Calculated properties

Crystal; Space group; System; Functional; Remark; Result; measured
Ga₃InN₄; Cm, no. 8; point defect Co(Ga); r2SCAN, against HSE06's band edges; -; "position of the defect's donor level below E_CBM 1.58 eV; defect acceptor level above the valence band edge 1.70 eV; depth of the defect's deepest level from the nearer band edge 0.60 eV"; -
L21 GaIr₂Mn; -; (111) slab; r2SCAN meta-GGA; -; surface formation energy 2.48 J/m²; -
chalcopyrite-type P₂SiZn; -; -; HSE06 with spin-orbit coupling; -; calculated E_gap 1.98 eV; band gap 2.13 eV (chalcopyrite, 300 K, pseudodirect, undoped)
Al₂Mg₂SSe₄; P3̄m1, no. 164; -; r2SCAN+rVV10; -; ΔH_f -1.25 eV atom⁻¹; -
Cu₂In₂STe₃; C2, no. 5; -; HSE06+D3; -; ΔH_f -0.38 eV atom⁻¹; -
hexagonal CW; -; -; r2SCAN+rVV10; -; "density ρ 15.69 g/cm³; signed distance to the hull of all other phases (positive above) -190 meV atom⁻¹; cohesive energy of the solid 8.26 eV atom⁻¹; DOS(E_F) 0.14 per eV per atom"; density 15.6 g/cm³ (ceramic, hot-pressed), cohesive energy 376 kcal/mol
B₁₁MnO₅₄S₁₂; P1, no. 1; -; r2SCAN+rVV10; -; K_0 37 GPa; -
CaP₂Zn₂; P3̄m1, no. 164; -; r2SCAN meta-GGA; -; minimum swap energy ΔE_swap over pairs of unlike atoms 3.11 eV; -
ilmenite-type ZnTiO3; R-3; Co on Zn's site; the study of a defect in HSE06 (with r2SCAN's lattice and size correction); -; "HSE06 donor ionization energy 3.60 eV; defect acceptor charge transition level (CTL) relative to E_V from the HSE06 hybrid functional 4.26 eV; deepest defect energy level above the VBM or below the CBM, whichever is closer (DFT-HSE06) 1.28 eV"; -
Pd₂Si₂Sr; I4/mmm, no. 139; (103) slab; r2SCAN meta-GGA; -; surface formation energy 0.91 J/m²; -
Cu₃Se₂Te₂V; Cmm2, no. 35; -; r2SCAN+rVV10; -; ΔH_f -0.41 eV atom⁻¹; -
CdInPS; R3m, no. 160; point defect Mn(In); r2SCAN+rVV10, against HSE06's band edges; -; "defect acceptor level above the valence band edge 0.69 eV; depth of the defect's deepest level from the nearer band edge 0.69 eV; defect luminescence band maximum 0.62 eV; classical capture barrier 0.37 eV"; -
GaNi₃Sc₄; R3̄m, no. 166; -; RPBE; -; DFT-RPBE adsorption energy E_ads of N -1.65 eV; -
double perovskite Ba₂O₆ScTa; Fm3̄m, no. 225; (100) slab; r2SCAN meta-GGA; -; surface formation energy 1.23 J/m²; -
HfLi₂N₂; P3̄m1, no. 164; (0001) slab; PET-MAD, on structures that it relaxed and DFT didn't; on (0001); energy barrier for dissociating gaseous H₂O on the surface from a machine learning force field (MLFF), with structures optimised by the same model 0.00 eV; -
chalcopyrite As₂CdSi; -; -; r2SCAN+D4; -; average volume per atom 23.7 Å³/atom; -